Simulation summary

Task: estimate the GGA-PBE result for ordered Mg0.5Zn0.5O (P3m1).
Answer: E_form -2.03 eV/atom

Q: What does rev-vdW-DF2 give for Ti3NbCo8 (P-4m2)?
A: The near-Fermi-level density of states (DOS, window half-width ≈ 0.4 eV) is 1.407 states/eV per atom.

Task: estimate the HSE06 hybrid DFT result for LiBeAs (100) (P4/nmm) (11.2 Å thick layer).
Answer: theoretical energy gap 1.84 eV

Task: estimate the GGA-PBE result for Li2BaSi (Pmmn).
Answer: near-Fermi-level density of states (DOS, window half-width ≈ 0.4 eV) 0.199 states/eV per atom

Task: estimate the GGA-PBE result for a bismuth-on-lead substitution (Bi_{Pb}) in Ca3PbF8 (P4/mmm) (on 1 of 4 sublattice sites).
Answer: a 3.947 Å, lattice constant c 11.48 Å, mean distance between the dopant and its 8 nearest neighbours 2.524 Å and volume change per atom -0.222 %

Task: estimate the PBE+D3(BJ) result for the (010) surface of CsGeBr2Cl (Cm) (12.0 Å film).
Answer: γ_surf 0.24 J m-2

Q: What does PBE+D3(BJ) give for an iodine-on-selenium substitution (I_{Se}) (next to 1 Mo and 2 W) in TaWMo2Se8 (Pmm2) (on 1 of 16 sublattice sites)?
A: The a is 3.330 Å, the unit-cell edge length b is 12.62 Å, the lattice constant c is 5.769 Å, the mean distance between the dopant and its 3 nearest neighbours is 2.735 Å and the volume change per atom is 0.538 %.

Task: estimate the DFT-LDA result for neutral antisite molybdenum on the tantalum sublattice (Mo_{Ta}) in TaW6Mo (P2/m) (32 atoms per supercell).
Answer: near-Fermi-level density of states (DOS, window half-width ≈ 0.4 eV) 0.458 states/eV per atom

Task: estimate the AM05 result for ScInGa3AlN6 (Cm).
Answer: theoretical energy gap 1.73 eV

Task: estimate the HSE06@PBE result for HfPtS4 (C2/m).
Answer: theoretical direct band gap 1.734 eV

Q: What does GGA-PBEsol give for a (11-20)-oriented slab of CaAl2Si2 (thickness ~8 Å, Y replacing the outermost Ca atoms)?
A: The work function φ is 3.77 eV.

Task: estimate the GGA-PBE result for ordered BiSbTe2.5Se0.5 (P1).
Answer: a 4.347 Å, unit-cell edge length b 7.527 Å and lattice constant c 10.91 Å

Task: estimate the DFT-LDA result for HfZrO4 (P21/c).
Answer: theoretical direct band gap 3.514 eV

Q: What does DFT-LDA give for In5GaAs6 (Pm)?
A: The atomic volume is 26.6 Å3/atom.

Task: estimate the PET-OMat-S (machine-learned potential) result for A-type Ce2O3 (0001) (5.9 Å thick layer).
Answer: γ_surf 0.62 J m-2

Task: estimate the GGA-PBEsol result for Ti2NiSn (100) (Ama2) (6.8 Å thick layer) (remark: doubtful).
Answer: D(E_F) 1.262 states/eV per atom

Q: What does GGA-PBEsol give for a neutral Mn-on-Mg antisite (site 2 of 2) in Mg3Mn2O5 (C2/m) (30-atom cell) (remark: not the ground state)?
A: The average nearest-neighbor outward relaxation at the defect site is 0.049 Å and the maximum atomic displacement in the host lattice is 0.059 Å.

Task: estimate the PBE+D3(BJ) result for the (010) surface of CuSn4 (Ccce) (6.0 Å film).
Answer: near-Fermi-level density of states (DOS, window half-width ≈ 0.2 eV) 0.553 states/eV per atom

Task: estimate the GGA-PBEsol result for the (001) surface of rock-salt RbF (Fm-3m) (14.0 Å film).
Answer: mean nearest-neighbour distance 2.774 Å, slab thickness between the outermost nuclei 11.21 Å and minimum interatomic distance 2.754 Å

Q: What does DFT-LDA give for a neutral silicon-site vacancy (V_{Si}) in Co3NiSi8 (Pm-3m) (24 atoms per supercell, pure elements as reference) (remark: doubtful: it includes the strain energy of another functional's geometry)?
A: The defect formation energy is 2.92 eV.

Q: What does GGA-PBEsol give for the (001) surface of fcc Ir (Fm-3m) (15.3 Å film)?
A: The work function φ is 5.67 eV.
Measurements on it find a work function of 5.67 eV (fcc, single crystal, (001) face).

Task: estimate the PET-OMat-S (machine-learned potential) result for LuReNiAl (F-43m).
Answer: polycrystalline longitudinal sound velocity 3.979 km s⁻¹, transverse sound velocity v_t of the polycrystalline aggregate 1.875 km s⁻¹ and Debye characteristic temperature from elastic data 249.7 K

Task: estimate the r2SCAN+D4 result for a neutral La-on-Ag antisite in LaAgO2 (P63/mmc) (32-atom cell, from the pure elements).
Answer: defect formation energy -1.72 eV

Q: What does DFT-LDA give for B substituting for C in Hf3CN2 (P-3m1) (1 in 4)?
A: The a is 3.201 Å, the lattice constant c is 7.809 Å, the mean distance between the dopant and its 6 nearest neighbours is 2.271 Å and the volume change per atom is 0.964 %.